Computed values

According to r2SCAN, Ta2Nb6W (space group I4/mmm) has a mean atomic volume of 17.7 A^3/atom.
According to r2SCAN+rVV10, ZrS3 (space group P21/m, No. 11) has a mean atomic volume of 20.9 A^3/atom.